Computed values

CdPdSb (space group F-43m, no. 216); r2SCAN; formation energy: -0.4 eV per atom
GdNaCs2I6 (space group Fm-3m, no. 225); r2SCAN; formation energy: -1.7 eV per atom
chalcopyrite GaCuS2; HSE06+D3; formation energy: -0.7 eV per atom
Ti15ScO32 (space group P-4m2, no. 115); r2SCANh; formation energy: -3.3 eV per atom
Te2O5 (space group P21, no. 4); r2SCAN+rVV10; formation energy: -1.1 eV per atom
InAsSe3 (space group Cmc21, no. 36); rev-vdW-DF2; formation energy: -0.3 eV per atom
Y2S (space group P4/nmm); r2SCAN; formation energy: -1.5 eV per atom
rock-salt YN (space group Fm-3m, no. 225), without spin polarization; r2SCAN; formation energy: -2.0 eV per atom; vs experiment: YN (fcc, Fm-3m): formation enthalpy = -71.5 kcal/mol (298 K)